DFT results

(101) surface of α-cristobalite SiO$_{2}$ with a single-silanol density of 4.9 nm⁻², Mn atom (in C3MnO3; bonded to 3 C, and to 2 O of the surface) of the adsorbed product of the step O-H* + Mn(MeCp)(CO)3 → O-Mn(CO)3* + MeCpH, areal coverage of 0.61 per square nanometer
functional: HSE06 ΔSCF on r2SCAN+rVV10 geometries
remark: its lab check passed, but had no case like this; its calibration, in a metal, may not carry over; the product may have lower forms; less sure for a transition metal in a compound
Mn 2p3/2 BE (vs. E$_{vac}$ of the adsorbate-free surface, one-point calibration to experiment): 646.84 eV